DFT results

[r2SCAN on HSE06 geometries] wurtzite AlN in P63mc, S on N's site next to Si on Al's site, charge +1, spin 1/2, about Cs symmetry, nucleus: N with 1 Si at 1.77 Å and 3 Al at 1.91 to 1.94 Å, 1.77 Å from the atom with the most spin, mean of 2 alike: quadrupole coupling eQVzz/h of ¹⁴N = 0.94 MHz, net spin on the atom (in its Voronoi cell) = 0.076 electrons
[PBEsol on HSE06 geometries] h-BN in P63/mmc, (B_N + Be_B) complex, at the measured lattice, charge 0, spin 1/2, about Cs symmetry, nucleus: N with 3 B at 1.41 to 1.46 Å, 2.66 Å from the atom with the most spin, mean of 2 alike (remark: the sign means little, as η is near 1): quadrupole coupling eQVzz/h of ¹⁴N = -0.65 MHz
[r2SCAN on HSE06 geometries] beta-Si3N4 in P63/m, Se_N center, charge +2, spin 1/2, on the N site with 3 Si at a mean 1.73 Å, about C3h symmetry, nucleus: N with 3 Si at 1.78 Å, 2.75 Å from the atom with the most spin, mean of 2 alike: quadrupole coupling eQVzz/h of ¹⁴N = -0.98 MHz, net spin on the atom (in its Voronoi cell) = 0.189 electrons
[PBEsol on HSE06 geometries] wurtzite GaN in P63mc, Cd on Ga's site next to interstitial Ga, charge +1, spin 1/2, about Cs symmetry, nucleus: N with 4 Ga at 1.94 to 1.95 Å, 4.88 Å from the atom with the most spin (remark: this charge is never the stable one; the sign means little, as η is near 1): quadrupole coupling eQVzz/h of ¹⁴N = 0.17 MHz